First-principles data

Within HSE, ordered BaScAuTe2.5Se0.5 (Pm, #6) is found to have a density ρ of 6.738 g/cm^3, a mean distance to the closest neighbouring atom of 2.909 Å, an a of 8.730 Å, a b-axis lattice constant of 4.323 Å, a c of 10.01 Å and a lattice parameter β (conventional cell) of 105.7 °.
Within SevenNet-0 (machine-learned potential), the (100) surface of Mg2HfO4 (C2/m) (5.3 Å film) is found to have a surface formation energy of 0.7 J/m2.